Calculations on the band of the O-H stretch of hydrogen-bonded OH bonded to two Hf (the lower in wavenumber of 2 such; one mode per cell) at the reacting site before the step (O)2HfCl2* + H2O → (O)2HfCl(OH)* + HCl (earlier: HfCl4 binds at O-H and loses Cl as HCl, then the grafted group loses Cl as HCl to another O-H) on hydroxyl-terminated monoclinic HfO₂(1̄11) with 2.3 terminal and 2.3 bridged OH per nm² (simulation cell of 1.3 nm²) with GGA-PBEsol (remark: such values missed their lab check in r2SCAN+rVV10) yield a band position (harmonic approximation) of 2723 cm-1.

With r2SCAN ΔSCF, we obtain for a nearest-neighbor Hᵢ–V_Al pair in wurtzite aluminum nitride (charge -2, atom: Al with 4 N at 1.79 to 1.91 Å, 3.1 Å from the defect) (remark: such values missed their lab check, which had only other elements) a change in aluminum 2p binding energy from its perfect-crystal value of -1.37 eV, an initial-state Al 2p binding-energy shift with respect to the pristine crystal of -1.36 eV and a final-state term of the Al 2p CLS (referenced to the defect-free bulk) of -0.01 eV.

With r2SCAN-D4//ωB97X-D3(BJ), we obtain for the gas-phase ion-pair formation e⁻ + HfCl2(OEt) → HfCl(OEt)⁺ + Cl⁻ + e⁻ (remark: not checked against measurements) an E_th (thermochemical, 0 K) of 8.37 eV.

With transition-state theory on optB88-vdW//r2SCAN+rVV10, we obtain for MoO2Cl2 adsorbed on a full inhibitor layer of (dimethylamino)trimethylsilane (bound by SiMe3(NMe2) + H* → SiC3H9* + C2H7N; 2.8 per nm²), less one molecule per cell, on amorphous SiO₂ film surface with an areal OH density of 4.1/nm² (supercell area of 1.45 nm²) (remark: not checked against measurements; one patch of a glass that a learned potential made; the slab has a lower form; with estimated vibrations) a log10(k_des/s⁻¹) for molecular desorption at 250 °C of 12.1.

With rev-vdW-DF2//r2SCAN+rVV10, we obtain for the removal of one surface atom as IrF(g) on Ir(111) surface carrying 7.9 adsorbed fluorine atoms per nm², with no termination before adsorption (cell area 0.76 nm²) (remark: not checked against measurements; an upper bound) an E_removal (easiest site found, any ligands from the surface) of 7.51 eV.

Calculations on an O atom (bonded to 2 Ga and 1 Zn at 1.83 to 2.00 Å) in amorphous InGaZnO₄ (a-InGaZnO₄) (melt-quench model no. 3, without defects) with LAK on r2SCAN geometries (remark: such values missed their lab check; a learned potential made the glass) yield a ¹⁷O C_Q of 5.84 MHz.

Calculations on the reaction 2 Ni(acac)2(g) + 1/2 Si2Cl6(g) + 31/2 H2(g) → Ni2Si(s) + 10 C2H4(g) + 3 HCl(g) + 8 H2O(g) (acac: acetylacetonate) with ωB97M(2) with measured sublimation enthalpies and rev-vdW-DF2's formation energy of the solid (remark: the same calculation in ωB97M-V missed its lab check) yield a heat of reaction at 298 K (ΔH) of 2.31 eV.

With GGA-PBEsol, we obtain for vanadium (V, which isn't a vacancy) on Pt's site in Pt (Fm-3m) (remark: this method missed its lab check) a principal value of the isotropic elastic dipole tensor, P (positive = expansive) of -4.6 eV.